Formula	Symmetry	Theory	Result
ZrTi2Pd8	C2/m	r2SCAN	real part of the relative permittivity at 633 nm 9.5; imaginary dielectric function ε_2(633 nm) 26
La2Pd4AuSn3	P-4m2	r2SCAN	average Bader volume per La atom 23.3 Å^3; average Bader volume per Pd atom 22.0 Å^3; average Bader volume per Au atom 23.1 Å^3; average Bader volume per Sn atom 22.1 Å^3